PBEsol predicts that H atom adsorption on the (111) surface of rhodium (Rh) (No. 225) (H* on the step hcp site, H–Rh bonds: 1 to the step edge and 2 to the terrace, one adsorbate per 8.0 Å step length, non-reconstructed (332) vicinal slab, 12.3 Å terraces, close-packed B-step with a triangular microfacet) has a z − z(unrelaxed step edge) of 0.96 Å, a lateral offset from the unrelaxed step edge toward the lower terrace of -1.60 Å and a closest H-Rh contact of 1.84 Å.
PBEsol predicts that B atom adsorption on the (110) surface of molybdenum (Mo) (No. 229) (B adsorbed at the step of unreconstructed (5 4 1̄) (step line along [11̄1], 11.5 Å terraces), one per 8.1 Å of step, bonded to 2 Mo of the step foot, 1 Mo of the terrace and 1 Mo of the step edge) has a z − z(unrelaxed step edge) of -0.75 Å, a lateral offset from the unrelaxed step edge toward the lower terrace of 2.17 Å and a closest B-Mo contact of 2.14 Å.